{"formula": "KNiMnSbO6", "sg": "P6322, No. 182", "xc": "r2SCAN+U", "modulus of elasticity in shear [GPa]": 32, "E [GPa]": 82}
{"formula": "Li2CuAl", "sg": "F-43m, No. 216", "case": "(110) surface", "xc": "DFT (r2SCAN)", "electron work function [eV]": 3.80}
{"formula": "RbK2VO4", "sg": "Pnma", "case": "(111) surface", "xc": "DFT (r2SCAN)", "surface energy γ [J/m²]": 0.41}
{"formula": "Au3Al8", "sg": "Cmmm, No. 65", "case": "(021) surface", "xc": "DFT (r2SCAN)", "electron work function [eV]": 4.42}
{"formula": "PbIn15O24", "sg": "R-3, No. 148", "xc": "hybrid DFT (HSE06)", "calculated electronic band gap [eV]": 0.89}
{"formula": "La5LuYSc3Al5SiO23N", "sg": "C2, No. 5", "xc": "hybrid DFT (HSE06)", "formation energy per atom [eV/atom]": -3.40}
{"formula": "Zr2BiN", "sg": "P63/mmc, No. 194", "xc": "DFT (r2SCAN)", "⟨γ⟩_Wulff [J/m²]": 1.05, "area fraction of the dominant facet family in the Wulff shape [%]": 49, "Wulff shape flatness": 1.14, "elongation of the Wulff polyhedron": 1, "degree of sphericity of the equilibrium crystal habit": 0.95, "energy of formation for a particle 5 nanometres in size [eV/atom]": -0.923}
{"formula": "PdCd2In", "sg": "P63/mmc, No. 194", "xc": "DFT (r2SCAN)", "calculated electronic band gap [eV]": 0.00}
{"formula": "AgF3", "sg": "P21/c", "xc": "DFT (r2SCAN)", "average volume per atom [Å3/atom]": 14.3}
{"formula": "Pt3Sn5Ge", "sg": "I-4m2, No. 119", "xc": "DFT (r2SCAN)", "total magnetic moment per atom [μ_B/atom]": 0.00}
{"formula": "Rb2PbS3", "sg": "C2/m, No. 12", "case": "(010) surface", "xc": "DFT (r2SCAN)", "surface energy γ [J/m²]": 0.13}
{"formula": "BeSi4O9", "sg": "P42", "xc": "hybrid DFT (HSE06)", "smallest vertical energy difference, up to 5 eV, between the electron band and the next band near the conduction band edge in HSE06 [eV]": 1.88}
{"formula": "Hf3Ti4TlPbB12", "sg": "P3m1, No. 156", "xc": "DFT (r2SCAN)", "modulus of elasticity in shear [GPa]": 128, "E [GPa]": 301}
{"formula": "Np4Zr5C5N4", "sg": "I4/mmm, No. 139", "xc": "DFT (r2SCAN)", "mass per unit volume [g cm⁻³]": 10.11, "decomposition energy ΔEd (compound minus competing phases) [meV per atom]": 36, "cohesive energy of the solid [eV/atom]": 6.94, "DOS(EF) [per eV per atom]": 0.41}
{"formula": "PdAu6Cd", "sg": "I4/mmm, No. 139", "case": "(001) surface", "xc": "DFT (r2SCAN)", "surface energy γ [J/m²]": 0.94}
{"formula": "Na3YIn2S6", "sg": "C2/m, No. 12", "xc": "DFT (r2SCAN)", "modulus of elasticity in shear [GPa]": 31, "E [GPa]": 78}